First-principles data

Crystal, Space group, Theory, ΔE_mix vs. R-3m Ca2AuO2Cl and R-3m Sr2AuO2Cl [meV/atom]
Sr3CaAu2O4Cl2, Pm, SevenNet-l3i5 (machine-learned potential), 6.967